Calculated properties

crystal & space group & case & functional & remark & result \\
\hline
reaction Cu(hfac)2* → Cu(hfac)* + hfac* on Al-terminated θ-CuAl2(001) & - & hfac: hexafluoroacetylacetonate & harmonic transition-state theory on rev-vdW-DF2 & this method missed its lab check on barriers; the surface itself rearranges; it probably has a faster way to split & log10 of the reverse rate constant in s⁻¹ at 300 °C, per site at unit coverages -1.0 \\
V2N & P-31m & H at an interstitial site (H_{i}), minimum-energy configuration, H uptake from H2 gas & r²SCAN+rVV10 on rescaled r²SCAN geometries & not checked against measurements & dissolution energy neglecting zero-point vibrations -0.13 eV; impurity solution energy after r2SCAN zero-point correction -0.10 eV \\
CuAu-ordered AlGaAs2 & - & F at an interstitial site (F_{i}), ordered alloy & HSE06 hybrid DFT & a lower state may be missing; this method missed its lab check & (+/−) defect level above the top of the valence band 0.21 eV; (+/−) defect level below the bottom of the conduction band 1.64 eV \\
an adlayer of atomic Ti on Si/Ti-terminated Ti5Si3(0001) & - & 1.44 nm² cell & r²SCAN+rVV10//rev-vdW-DF2 & not checked against measurements; run without spin, with rev-vdW-DF2's change with spin added & E_f per adsorbate at 0.7 nm⁻² (average, referenced to bulk Ti) 0.03 eV; E_f per adsorbate at 2.8 nm⁻² (average, referenced to bulk Ti) -0.02 eV; E_f per adsorbate at 4.2 nm⁻² (average, referenced to bulk Ti) -0.04 eV; E_f per adsorbate at 15.3 nm⁻² (average, referenced to bulk Ti) 0.08 eV; E_f per adsorbate at 16.0 nm⁻² (average, referenced to bulk Ti) 0.07 eV \\
TaSi2 & P6_222 & Mg impurity, rich conditions defined by equilibrium with the elemental solids or by vacancy formation energies falling to zero, other intermetallic or compound phases disregarded & r2SCAN meta-GGA & not checked against measurements & equilibrium E_a for interstitial diffusion from the ground-state site, Ta-rich 5.77 eV; equilibrium E_a for interstitial diffusion from the ground-state site, Si-rich 5.08 eV \\
SiH2I2* dissociation to SiHI2* + H* at the (111) surface of copper & - & - & harmonic transition-state theory on optB88-vdW//rev-vdW-DF2 & the same calculation in rev-vdW-DF2 missed its lab check on barriers; an adsorbate has partly split; the barrier may be far too high, as the path may not begin at the reactant's lowest pose; it probably has a faster way to split; only an estimate, as no saddle converged; a reactant or product has no intact minimum & log10 of the forward rate constant in s⁻¹ at 200 °C 6.7; log10 of the forward rate constant in s⁻¹ at 300 °C 7.9; log10 of the forward rate constant in s⁻¹ at 400 °C 8.7 \\
amorphous-phase InGaZnO4 & - & Ga atom (neighbours O at 1.91, 1.93, 2.05, 2.07 and 2.13 Å; H at 1.62 Å; nearest metal In at 2.97 Å; 1.62 Å from the defect) at an O vacancy holding one H (charge -1; as H on metal; the missing O was bonded to 3 In and 1 Ga; nearest metals In at 1.6 Å, In at 1.8 Å, In at 2.2 Å, Zn at 3.5 Å and Ga at 3.6 Å) & LAK on r²SCAN geometries & such values missed their lab check; a learned potential made the glass; metals trap two of the electrons, and in HSE06 such forms are almost never as stable as charge +1; the sign means little, as η is near 1 & nuclear quadrupole coupling constant C_Q of ⁷¹Ga 19.5 MHz; η_Q 0.98 \\
β-Si3N4 & - & Y incorporated on the Si sublattice (Y_{Si}), defect charge of -1 & r2SCAN meta-GGA & such values missed their lab check; the frozen core may make Si's shifts 10 to 20% too large & Si 2p BE(defective) − BE(pristine), initial state only, 2-atom mean for the lower-valued of 2 kinds of site at 3.0 Å from the defect centre -0.87 eV; Si 2p BE shift vs. defect-free bulk in the initial-state approximation (single atom 3.0 Å from the defect centre, higher-valued of 2 environments at this distance) -0.74 eV; ΔE_B(Si 2p) relative to the perfect crystal (initial state, mean of 2 atoms 3.1 Å from the defect centre) -0.77 eV; initial-state chemical shift of the silicon 2p binding energy for one atom 3.2 Å from the centre of the defect, referenced to the perfect lattice -0.90 eV; ΔE_B(Si 2p) relative to the perfect crystal (initial state, mean of 2 atoms 3.3 Å from the defect centre) -0.79 eV \\
an extra La atom in hydrogenated amorphous silicon carbonitride (SiCN:H) with 39% H & - & charge 0, mean over cells' lowest sites & r2SCAN meta-GGA & the glass is a bond-switching model & Bader partial charge of lanthanum 1.59 e; M_tot 1 Bohr magnetons \\
α-Al2O3 & R-3c & Zn migration by the interstitial mechanism, path: the lowest for long-range travel, charge +2 & r2SCAN meta-GGA & a rival form or path lies close; not checked against measurements & ΔV_m (> 0 if the migration barrier rises under compression) 9.2 Å³; slope of migration energy vs. tensile biaxial strain in the (001) plane 16 meV/%; minimum strain derivative of the migration barrier over orientations, uniaxial stress along [100] (tensile strain positive) -17 meV/%; maximum strain derivative of the migration barrier over orientations, uniaxial stress along [100] (tensile strain positive) 25 meV/% \\
CH2F2 adsorbed on clean cubic TaN(100) (distorted) & - & associative (non-dissociative) adsorption at 0.65 nm⁻² & vdW-DF2 & the same calculation in r2SCAN+rVV10 missed its lab check; the clean slab has a lower form in this method; the thin slab distorts; the surface is metastable, as it has a lower form & ΔE_ads (negative means binding) -0.39 eV \\
gaseous FeBr(CO)2 & - & name: bromodicarbonyliron & binary-encounter-Bethe (BEB) theory on Hartree-Fock orbitals with an ωB97M-V threshold & not checked against measurements; Hartree-Fock's electronic state may differ from DFT's; a ground state's spin is unsure & ionization rate constant K_iz for Maxwellian electrons at T_e = 2 eV 3.9e-16 m³/s; ionization rate constant K_iz for Maxwellian electrons at T_e = 3 eV 2.8e-15 m³/s; ionization rate constant K_iz for Maxwellian electrons at T_e = 5 eV 1.7e-14 m³/s; ionization rate constant K_iz for Maxwellian electrons at T_e = 10 eV 8.1e-14 m³/s \\